Simulation summary

The (101) facet of W2O7 in I-4, no. 82 was studied in r²SCAN (remark: may be polar), where its surface energy per unit area equals 0.75 J/m2. CaSc3Mg2 in P-6m2 was studied in r2SCAN+rVV10, where its ΔEf equals 0.09 eV atom⁻¹. Within G₀W₀@r2SCAN (with r2SCAN's spin-orbit coupling added), Al10Zn2HgCa3Te20 in P1, no. 1 is found to have a smallest direct bandgap in single-shot GW (G₀W₀) with spin–orbit effects of 2.72 eV and a calculated difference between the direct and fundamental band gaps (G0W0+SOC) of 0.14 eV. ordered CdTe0.125S1.875 in R3, no. 146 was studied in r2SCAN+rVV10, where its volume per atom equals 21.6 A^3/atom. Within an optimally tuned hybrid (PBE-based), cubic ZrPbO3 is found to have a tuned short-range exact-exchange admixture of 19.6 % and a spread Ω of the Wannier function used in the optimal tuning of 2.09 Å². AlBe2Zn2LiS6 in Pna21, no. 33 was studied in r²SCAN, where its volume per atom equals 17.7 A^3/atom. The (310) facet of ordered Cd0.75Zn0.25S in P-43m, no. 215 was studied in r²SCAN (remark: perhaps lowered by a distortion), where its surface energy per unit area equals 0.65 J/m2. SnIr4Sb3 in R3, no. 146 was studied in r²SCAN, where its volume per atom equals 18.7 A^3/atom.